Formula & Symmetry & Theory & Bulk modulus [GPa] \\
\hline
GaCuZnBeSe4 & I-4, No. 82 & DFT-PBEsol & 72 \\
ordered Ba0.25Sr0.75TaIr & I4mm, No. 107 & PET-MAD-S 1.6 (machine-learned potential) & 55 \\
NaLiMgZrSe4 & P2/m & DFT-PBEsol & 45 \\
Cd8Zn2S2Te5Se3 & C2 & Stillinger-Weber (force field) & 52 \\